Ge3Y in Cmcm | DFT (LDA) | DOS within ~0.2 eV of E_F: 0.316 states/eV per atom
B4OsRu in Pmm2, (001) biaxial strain, ε = -2% | rev-vdW-DF2 | DOS within ~0.2 eV of E_F: 0.213 states/eV per atom
AuGe2 in Fm-3m | LAK | DOS within ~0.2 eV of E_F: 0.487 states/eV per atom | ⟨v_F⟩: 9.408 10⁵ m/s
CCrNTi in R3m | SCAN | DOS within ~0.2 eV of E_F: 0.346 states/eV per atom | ⟨v_F⟩: 4.004 10⁵ m/s | near-E_F spin polarization: 46.98 % | maximum site-projected spin moment: 2.422 Bohr magnetons
BaFe2LaO6 in Fm-3m | DFT (LDA) | DOS within ~0.2 eV of E_F: 0.339 states/eV per atom | near-E_F spin polarization: -51.76 % | maximum site-projected spin moment: 2.374 Bohr magnetons
CHfTa in P3m1 | WC | DOS within ~0.2 eV of E_F: 0.944 states/eV per atom | ⟨v_F⟩: 2.972 10⁵ m/s
NbV in Cmmm, sheared by +0.75% between the [100] and [001] axes | DFT-r2SCAN | DOS within ~0.2 eV of E_F: 1.513 states/eV per atom | ⟨v_F⟩: 4.162 10⁵ m/s | strain energy per atom: 0.032 meV atom⁻¹ | shear stress τ: 0.018 GPa
CCu3Hg in Pm-3m | DFT-r2SCAN | DOS within ~0.2 eV of E_F: 0.275 states/eV per atom